Simulation summary

S4 Sn1 Sr3 (R3m) was studied in r²SCAN, where its wavenumber of the strongest IR band equals 190 cm⁻¹, its IIR of the most intense line equals 1547 km/mol per formula unit, its volume-normalised total infrared band strength equals 15.21 km/mol per Å³, its strength of the most intense infrared absorption line normalised to the summed strength of all lines equals 46 % and its highest Γ-point phonon frequency without LO–TO splitting equals 222 cm⁻¹.